With r²SCAN+rVV10, we obtain for Ga-doped, O-deficient tetragonal Hf₀.₇₅Zr₀.₂₅O₂ (P42/nmc) with Ga on 12.5% of cation sites and compensating vacancies on 3.12% of O sites (fully relaxed, single Hf₂₁Zr₇Ga₄O₆₂ SQS) (remark: the tetragonal cell is distorted, and is tetragonal only on average) an effective coordination number of Ga of 4.4, a mean bond length of Ga of 1.911 Å, an effective coordination number of Hf of 6.6, a mean bond length of Hf of 2.128 Å, an effective coordination number of Zr of 6.7 and a mean bond length of Zr of 2.145 Å.